DFT results

| compound | system | theory | remark | ¹⁷O a_iso [MHz] | smallest-magnitude ¹⁷O A-tensor principal component [MHz] | ¹⁷O hyperfine coupling Ayy (intermediate-magnitude principal value) [MHz] | principal ¹⁷O hyperfine coupling constant of largest magnitude [MHz] |
|---|---|---|---|---|---|---|---|
| reduced-density amorphous InGaZnO₄ (ρ = 5.53 g cm⁻³) | O atom (neighbours Zn at 1.88 Å (which has 2 O), Zn at 1.90 Å (4 O), In at 2.14 Å (5 O); 3.37 Å from the defect) at an O vacancy holding one H (charge 0; as H on metal; the missing O was bonded to 2 In, 1 Ga and 1 Zn; nearest metals Zn at 1.6 Å, In at 2.1 Å, In at 2.7 Å, Ga at 3.2 Å and Zn at 3.5 Å) | LAK on r²SCAN geometries | not checked against measurements; a learned potential made the glass; this form is never the stable one in HSE06 | -39.1 | -29.3 | -29.7 | -58.3 |